Q: What does r2SCAN give for Ag-for-Al substitution at the Σ5 (310)[001] STGB of θ-CuAl2 (solute swapped for an Al atom 1.5 Å from the plane of the boundary, one per 0.91 nm² of boundary area) (remark: not checked against measurements)?
A: The segregation energy from a substitutional site in bulk CuAl2 (negative if bound) is -0.15 eV.

Task: estimate the r2SCAN result for θ-CuAl2(001) (Al-terminated)/α-quartz SiO2(0001) (O-terminated) CSL interface with Cu in place of Al (antisite on the Al sublattice at 1.6 Å from the interfacial plane, 1.08 nm² per antisite, 3:5 supercell matching, rotation 15°, in-plane strain in SiO2 of 3.5% and -0.4%) (remark: not checked against measurements; an idealized interface, with no sites tried inside the SiO2; the partner has distorted; a lower structure may exist).
Answer: segregation energy from a substitutional site in bulk CuAl2 (negative if bound) -0.47 eV

Task: estimate the r2SCAN result for P in place of Cu at the metastable CSL interface of Al-terminated θ-CuAl2 (001) and Ta-terminated TaN (0001) in the WC structure type (substitutional solute on the Cu sublattice at 2.9 Å from the interfacial plane, 1.08 nm² per solute, 3:15 supercell matching, rotation 15°, in-plane strain in TaN of 0.1% and -3.7%) (remark: not checked against measurements; an idealized interface, with no sites tried inside the TaN; the clean interface may be only metastable).
Answer: segregation energy from a substitutional site in bulk CuAl2 (negative if bound) -0.50 eV